{"compound": "heterobilayer of HfSSe over HfSe2, stacked AbC BaC, with atomic planes S, Hf, Se from the bottom up in the upper layer", "system": "sites lettered from the bottom, anions in capitals, strained to a common lattice", "method": "optB86b-vdW", "remark": "not checked against measurements", "theoretical band gap [eV]": 0.37}
{"compound": "BaZrO3 perovskite with 2 N on O sites and 1 oxygen vacancy per 8 f.u.", "system": "lowest arrangement found, stress-free, space group Pm", "method": "HSE06 on r2SCAN+rVV10 geometries", "remark": "not checked against measurements", "theoretical band gap [eV]": 3.18}
{"compound": "Ba,Ta-codoped polar orthorhombic Hf0.5Zr0.5O2 (Pca2₁) with 3.12% Ba and 6.25% Ta on the cation sites", "system": "stress-free, one quasi-random Zr15Hf14Ta2BaO64 cell, uniform polarization reversal with oxygen crossing the cation planes, through Pbcm", "method": "HSE06 on r2SCAN+rVV10 geometries", "theoretical band gap (at the transition state) [eV]": 4.99}
{"compound": "rock salt Al0.75Sc0.25N with Ca on 8.33% of the cation sites and Ti on 8.33% of the cation sites", "system": "stress-free, one quasi-random Al28Sc12Ti4Ca4N48 cell", "method": "LDA", "remark": "the same calculation in HSE06 missed its lab check", "theoretical band gap (counting any defect levels) [eV]": 0.12}
{"compound": "rock salt-type GaN:Zn,Sn (4.17% Zn, 4.17% Sn, relative to all cations)", "system": "stress-free, one quasi-random Ga44Zn2Sn2N48 cell", "method": "HSE06 on r2SCAN+rVV10 geometries", "remark": "this method missed its lab check", "theoretical band gap (counting any defect levels) [eV]": 1.67}
{"compound": "bilayer of H-WSeTe (Se-W-Te from the bottom) on H-WSeTe (Te-W-Se from the bottom) in AbA BaB stacking", "system": "sites lettered from the bottom, anions in capitals", "method": "r2SCAN+rVV10", "remark": "not checked against measurements", "theoretical band gap [eV]": 1.03}
{"compound": "ZrSSe/SnS2 van der Waals bilayer in AbC BcA stacking, upper ZrSSe layer with S facing SnS2, Se facing vacuum and Zr in between", "system": "sites lettered from the bottom, anions in capitals, strained to a common lattice", "method": "optB86b-vdW", "remark": "not checked against measurements", "theoretical band gap [eV]": 0.41}
{"compound": "polar orthorhombic (Pca21) HfO2 with La on 6.25% of the cation sites and compensating vacancies on 1.56% of the O sites", "system": "(111) film at -2% biaxial strain, one quasi-random Hf30La2O63 cell, uniform polarization reversal through the tetragonal structure", "method": "HSE06 on r2SCAN+rVV10 geometries", "theoretical band gap (at the transition state) [eV]": 5.24}
{"compound": "wurtzite Al0.75Sc0.25N with Zn on 8.33% of the cation sites and Zr on 8.33% of the cation sites", "system": "stress-free, one quasi-random Al28Sc12Zr4Zn4N48 cell", "method": "HSE06 on r2SCAN+rVV10 geometries", "remark": "this method missed its lab check", "theoretical band gap (counting any defect levels) [eV]": 3.16}
{"compound": "HfO2 in the antipolar Pbca structure, dual-substituted on the cation sublattice with 9.38% La and 9.38% P", "system": "stress-free, one quasi-random Hf26La3P3O64 cell", "method": "PBEsol", "remark": "not checked against measurements", "theoretical band gap (counting any defect levels) [eV]": 3.60}
{"compound": "La,P-codoped polar orthorhombic Hf0.5Zr0.5O2 (Pca2₁) with 3.12% La and 3.12% P on the cation sites", "system": "stress-free, one quasi-random Hf15Zr15LaPO64 cell, uniform polarization reversal through the tetragonal structure", "method": "HSE06 on r2SCAN+rVV10 geometries", "theoretical band gap (at the transition state) [eV]": 5.65}
{"compound": "polar orthorhombic (Pca21) Hf0.5Zr0.5O2 with Ga on 12.5% of the cation sites and compensating vacancies on 3.12% of the O sites", "system": "(001) film at -2% biaxial strain, one quasi-random Hf14Zr14Ga4O62 cell, uniform polarization reversal with oxygen crossing the cation planes, through Pbcm", "method": "HSE06 on r2SCAN+rVV10 geometries", "remark": "includes an atom's hop to another site", "theoretical band gap (at the transition state) [eV]": 5.18}
{"compound": "layered hexagonal (held flat) Al0.75Sc0.25N with Zn on 8.33% of the cation sites and Ti on 8.33% of the cation sites", "system": "stress-free, one quasi-random Al28Sc12Ti4Zn4N48 cell", "method": "HSE06 on r2SCAN+rVV10 geometries", "remark": "this method missed its lab check", "theoretical band gap (counting any defect levels) [eV]": 2.09}
{"compound": "HfO2 in the monoclinic P21/c phase with cation-site fractions of 6.25% Y and 3.12% Ce and a compensating O-site vacancy fraction of 1.56%", "system": "stress-free, one quasi-random Hf29Y2CeO63 cell", "method": "HSE06", "remark": "not checked against measurements", "theoretical band gap (counting any defect levels) [eV]": 3.74}
{"compound": "monoclinic La:HfO2 (space group P21/c) with 12.5% La on the cation sublattice, 3.12% compensating vacancies on the O sublattice and sequential dopant filling of adjacent cation layers perpendicular to the polar phase's c axis", "system": "stress-free, Hf28La4O62 cell", "method": "HSE06 on r2SCAN+rVV10 geometries", "remark": "not checked against measurements", "theoretical band gap (counting any defect levels) [eV]": 5.66}
{"compound": "wurtzite polymorph of BeO", "system": "stress-free, uniform polarization reversal through the layered hexagonal structure", "method": "HSE06 on r2SCAN+rVV10 geometries", "remark": "the band's highest image may be no saddle", "theoretical band gap (at the transition state) [eV]": 8.11}
{"compound": "(Ca, Sn) co-doped layered hexagonal GaN with 8.33% Ca and 8.33% Sn on the cation sites, layers held flat", "system": "stress-free, one quasi-random Ga40Ca4Sn4N48 cell", "method": "HSE06 on r2SCAN+rVV10 geometries", "remark": "this method missed its lab check", "theoretical band gap (counting any defect levels) [eV]": 2.05}
{"compound": "polar orthorhombic ZrO2 (space group Pca2_1) with 3.12% of the cations replaced by Y and 1.56% of the anions replaced by H", "system": "stress-free, one quasi-random Zr31YO63H cell, uniform polarization reversal with the polar and spacer layers swapping roles", "method": "HSE06 on r2SCAN+rVV10 geometries", "theoretical band gap (at the transition state) [eV]": 5.63}
{"compound": "non-polar orthorhombic (Pbcn) Hf0.5Zr0.5O2 with Se on 6.25% of the anion sites", "system": "stress-free, one quasi-random Hf16Zr16O60Se4 cell", "method": "LDA", "remark": "not checked against measurements", "theoretical band gap (counting any defect levels) [eV]": 2.44}
{"compound": "yttrium and phosphorus co-doped Hf0.5Zr0.5O2, monoclinic P21/c polymorph, 6.25% and 6.25% of cation sites respectively", "system": "stress-free, one quasi-random Hf14Zr14Y2P2O64 cell", "method": "HSE06 on r2SCAN+rVV10 geometries", "remark": "not checked against measurements", "theoretical band gap (counting any defect levels) [eV]": 5.32}
{"compound": "(In, Lu) co-doped layered hexagonal AlN with 4.17% In and 4.17% Lu on the cation sites, layers held flat", "system": "stress-free, one quasi-random Al44In2Lu2N48 cell", "method": "r2SCAN+rVV10", "remark": "the same calculation in HSE06 missed its lab check", "theoretical band gap (counting any defect levels) [eV]": 3.35}
{"compound": "wurtzite Al0.75Sc0.25N with Zn on 4.17% of the cation sites and Hf on 4.17% of the cation sites", "system": "stress-free, one quasi-random Al32Sc12Hf2Zn2N48 cell, lowest unconstrained path found for polarization reversal in 48 formula units", "method": "HSE06 on r2SCAN+rVV10 geometries", "theoretical band gap (at the transition state) [eV]": 4.00}
{"compound": "Sr,Ta-codoped polar orthorhombic HfO2 (Pca2₁) with 3.12% Sr and 6.25% Ta on the cation sites", "system": "stress-free, one quasi-random Hf29Ta2SrO64 cell", "method": "r²SCAN", "remark": "not checked against measurements", "theoretical band gap (counting any defect levels) [eV]": 4.15}
{"compound": "Hf0.5Zr0.5O2 (Pca2₁) doped with Ce at 12.5% of the cation sublattice", "system": "(111) film at 0% biaxial strain, one quasi-random Hf14Zr14Ce4O64 cell, uniform polarization reversal through the tetragonal structure", "method": "HSE06 on r2SCAN+rVV10 geometries", "theoretical band gap (at the transition state) [eV]": 4.04}